First-principles data

AsCl5Mn4 [P2/m, No. 10], element: Mn; r2SCAN+U+V (U and V by linear response); maximum local magnetic moment (r2SCAN+U+V): 4.52 μ_B
iron titanium trioxide (FeTiO3) [P-1, No. 2], element: Fe; r2SCAN+U+V (U and V by linear response); maximum local magnetic moment (r2SCAN+U+V): 3.46 μ_B
manganese iron fluoride (MnFeF6) [C2/c, No. 15], element: Mn; r2SCAN+U+V (U and V by linear response); maximum local magnetic moment (r2SCAN+U+V): 4.05 μ_B
copper manganese fluoride (CuMn2F6) [C2/m, No. 12], element: Cu; r2SCAN+U+V (U and V by linear response); maximum local magnetic moment (r2SCAN+U+V): 4.23 μ_B